Calculated properties

WO2F2 in Cc by r²SCAN+rVV10 => ΔEf -2.64 eV per atom
YbBiGeO5 in Pbca by DFT-r2SCAN => ΔEf -2.25 eV per atom